DFT results

PBEsol predicts that a (111) film of GdPt3 (about 9 Å thick, with La for the outermost Gd) has an average nearest-neighbor distance ⟨d_NN⟩ of 2.827 angstrom, a height difference Δz between the highest and lowest atoms of 7.951 angstrom and a d_NN between a substituted site and the rest of the film of 2.934 angstrom.

PBEsol predicts that the CoFe (010) surface [Cmmm, orthorhombic] (thickness t = 15.9 Å) has an average nearest-neighbor distance ⟨d_NN⟩ of 2.398 angstrom, a film thickness measured between the outermost atomic centers of 14.04 angstrom and a separation of the closest pair of atoms of 2.349 angstrom.

PBEsol gives the RhNi₂Al₃ (001) surface [C2/m, monoclinic] (thickness t = 12.4 Å) an average nearest-neighbor distance ⟨d_NN⟩ of 2.461 angstrom, a film thickness measured between the outermost atomic centers of 10.49 angstrom and a separation of the closest pair of atoms of 2.386 angstrom.

PBEsol gives the Ru (0001) surface (thickness t = 17.0 Å) an average nearest-neighbor distance ⟨d_NN⟩ of 2.600 angstrom, a film thickness measured between the outermost atomic centers of 14.73 angstrom and a separation of the closest pair of atoms of 2.566 angstrom.

PBE gives the Li₃LaCSe (11-20) surface [P3m1, trigonal] (thickness t = 10.1 Å) an average nearest-neighbor distance ⟨d_NN⟩ of 2.320 angstrom, a film thickness measured between the outermost atomic centers of 10.92 angstrom and a separation of the closest pair of atoms of 2.039 angstrom.

PBEsol gives the Cd₂SSe (11-20) surface [P3m1, trigonal] (thickness t = 6.3 Å) an average nearest-neighbor distance ⟨d_NN⟩ of 2.500 angstrom, a film thickness measured between the outermost atomic centers of 4.654 angstrom and a separation of the closest pair of atoms of 2.440 angstrom.

PBE predicts that the LaPt₂GeSi (100) surface [P4/nmm, tetragonal] (thickness t = 6.5 Å) has an average nearest-neighbor distance ⟨d_NN⟩ of 2.606 angstrom, a film thickness measured between the outermost atomic centers of 4.575 angstrom and a separation of the closest pair of atoms of 2.390 angstrom.

PBE predicts that the NiAs-type MnTe (10-10) surface (thickness t = 7.3 Å) (remark: not the ground state) has an average nearest-neighbor distance ⟨d_NN⟩ of 2.758 angstrom, a film thickness measured between the outermost atomic centers of 6.133 angstrom and a separation of the closest pair of atoms of 2.687 angstrom.

PBE predicts that the InGa₂SbAs₂ (11-20) surface [P3m1, trigonal] (thickness t = 6.4 Å) has an average nearest-neighbor distance ⟨d_NN⟩ of 2.541 angstrom, a film thickness measured between the outermost atomic centers of 4.965 angstrom and a separation of the closest pair of atoms of 2.451 angstrom.

PBE+D3(BJ) predicts that a two-dimensional crystal of romarchite (SnO) (3 layers thick) has an average nearest-neighbor distance ⟨d_NN⟩ of 2.237 angstrom, a height difference Δz between the highest and lowest atoms of 11.91 angstrom and an average spacing between adjacent layers of 4.782 angstrom.

PBE predicts that a (001) film of RhGe (about 10 Å thick, with Sb for the outermost Ge) has an average nearest-neighbor distance ⟨d_NN⟩ of 2.499 angstrom, a height difference Δz between the highest and lowest atoms of 9.342 angstrom and a d_NN between a substituted site and the rest of the film of 2.645 angstrom.

r²SCAN predicts that the Lu (11-20) surface [P6₃/mmc, hexagonal] (thickness t = 5.2 Å) has an average nearest-neighbor distance ⟨d_NN⟩ of 3.277 angstrom, a film thickness measured between the outermost atomic centers of 3.347 angstrom and a separation of the closest pair of atoms of 3.277 angstrom.

PBE predicts that a (10-10) slab of Ti (roughly 14 Å in thickness, outermost Ti sites occupied by Ta) has an average nearest-neighbor distance ⟨d_NN⟩ of 2.659 angstrom, a height difference Δz between the highest and lowest atoms of 12.98 angstrom and a d_NN between a substituted site and the rest of the film of 2.583 angstrom.

PBEsol predicts that the In₄GaSb₅ (100) surface [Imm2, orthorhombic] (thickness t = 4.6 Å) has an average nearest-neighbor distance ⟨d_NN⟩ of 2.720 angstrom, a film thickness measured between the outermost atomic centers of 3.057 angstrom and a separation of the closest pair of atoms of 2.605 angstrom.

rev-vdW-DF2 predicts that a two-dimensional crystal of CdI2-type FeBr₂ [P-3m1, trigonal] (3 layers thick) has an average nearest-neighbor distance ⟨d_NN⟩ of 2.602 angstrom, a height difference Δz between the highest and lowest atoms of 15.49 angstrom and an average spacing between adjacent layers of 6.237 angstrom.

r²SCAN gives the Al₂InGa₃Sb₆ (010) surface [Cm, monoclinic] (thickness t = 6.6 Å) an average nearest-neighbor distance ⟨d_NN⟩ of 2.669 angstrom, a film thickness measured between the outermost atomic centers of 5.171 angstrom and a separation of the closest pair of atoms of 2.641 angstrom.

PBEsol gives the Pb₅SSe₂Te₂ (11-20) surface [R3m, rhombohedral] (thickness t = 8.8 Å) an average nearest-neighbor distance ⟨d_NN⟩ of 2.857 angstrom, a film thickness measured between the outermost atomic centers of 6.995 angstrom and a separation of the closest pair of atoms of 2.734 angstrom.

PBE+D3(BJ) predicts that a two-dimensional crystal of MoSTe [R3m, rhombohedral] (1-layer) has an average nearest-neighbor distance ⟨d_NN⟩ of 2.519 angstrom, a height difference Δz between the highest and lowest atoms of 3.391 angstrom and a unit-cell parameter a of 3.325 angstrom.

PBE predicts that the TiNbO₄ (010) surface [Cmmm, orthorhombic] (thickness t = 13.7 Å) has an average nearest-neighbor distance ⟨d_NN⟩ of 1.961 angstrom, a film thickness measured between the outermost atomic centers of 12.97 angstrom and a separation of the closest pair of atoms of 1.826 angstrom.

PBEsol predicts that the BaLa₂Cl₈ (100) surface [C2/m, monoclinic] (thickness t = 4.2 Å) has an average nearest-neighbor distance ⟨d_NN⟩ of 2.831 angstrom, a film thickness measured between the outermost atomic centers of 3.324 angstrom and a separation of the closest pair of atoms of 2.747 angstrom.

PBEsol predicts that the MgZnTe₂ (11-20) surface [P3m1, trigonal] (thickness t = 4.4 Å) has an average nearest-neighbor distance ⟨d_NN⟩ of 2.606 angstrom, a film thickness measured between the outermost atomic centers of 2.873 angstrom and a separation of the closest pair of atoms of 2.562 angstrom.

PBE gives the MoRe (10-10) surface [R-3m, rhombohedral] (thickness t = 4.0 Å) an average nearest-neighbor distance ⟨d_NN⟩ of 2.551 angstrom, a film thickness measured between the outermost atomic centers of 2.735 angstrom and a separation of the closest pair of atoms of 2.521 angstrom.

PBEsol gives the hcp Cu (0001) surface [P6₃/mmc, hexagonal] (thickness t = 16.6 Å) an average nearest-neighbor distance ⟨d_NN⟩ of 2.514 angstrom, a film thickness measured between the outermost atomic centers of 14.50 angstrom and a separation of the closest pair of atoms of 2.514 angstrom.

PBEsol predicts that the Ga₂Al₃P₃As₂ (010) surface [Cm, monoclinic] (thickness t = 5.9 Å) has an average nearest-neighbor distance ⟨d_NN⟩ of 2.362 angstrom, a film thickness measured between the outermost atomic centers of 4.499 angstrom and a separation of the closest pair of atoms of 2.322 angstrom.

PBEsol gives the (001) surface of ε-FeSi [P213] (6.6 Å film) (remark: doubtful) an average nearest-neighbor distance ⟨d_NN⟩ of 2.291 angstrom, a film thickness measured between the outermost atomic centers of 5.157 angstrom and a separation of the closest pair of atoms of 2.279 angstrom.

PBE+D3(BJ) gives a two-dimensional crystal of Pt₂SSe₃ [C2/m, monoclinic] (1-layer) an average nearest-neighbor distance ⟨d_NN⟩ of 2.460 angstrom, a height difference Δz between the highest and lowest atoms of 7.600 angstrom, a unit-cell parameter a of 3.683 angstrom and a lattice parameter b of 6.376 angstrom.

PBEsol gives the (010) surface of HfZrSi2 [Pmc21] (15.7 Å film) an average nearest-neighbor distance ⟨d_NN⟩ of 2.560 angstrom, a film thickness measured between the outermost atomic centers of 14.67 angstrom and a separation of the closest pair of atoms of 2.408 angstrom.

LDA predicts that the CsCl-type TmZn (110) surface (thickness t = 4.9 Å) has an average nearest-neighbor distance ⟨d_NN⟩ of 2.857 angstrom, a film thickness measured between the outermost atomic centers of 2.543 angstrom and a separation of the closest pair of atoms of 2.857 angstrom.

r²SCAN predicts that the (010) surface of GaAl2As3 [Imm2] (6.1 Å film) has an average nearest-neighbor distance ⟨d_NN⟩ of 2.440 angstrom, a film thickness measured between the outermost atomic centers of 4.470 angstrom and a separation of the closest pair of atoms of 2.422 angstrom.

rVV10 predicts that a two-dimensional crystal of SiP [C2/m, monoclinic] (2 layers thick) has an average nearest-neighbor distance ⟨d_NN⟩ of 2.291 angstrom, a height difference Δz between the highest and lowest atoms of 11.51 angstrom and an average spacing between adjacent layers of 6.800 angstrom.

LDA gives the (10-10) surface of NbSiC2 [P63mc] (8.3 Å film) an average nearest-neighbor distance ⟨d_NN⟩ of 1.909 angstrom, a film thickness measured between the outermost atomic centers of 6.487 angstrom and a separation of the closest pair of atoms of 1.808 angstrom.

PBE predicts that the Hf₃CN₂ (110) surface [I4/mmm, tetragonal] (thickness t = 4.6 Å) has an average nearest-neighbor distance ⟨d_NN⟩ of 2.214 angstrom, a film thickness measured between the outermost atomic centers of 2.450 angstrom and a separation of the closest pair of atoms of 2.180 angstrom.